First-principles data

With PBEsol+D3(BJ), we obtain for a neutral H interstitial in Sr2InAl7 (space group C2) (30-atom cell) a calculated energy gap between occupied and unoccupied states of 0.000 eV.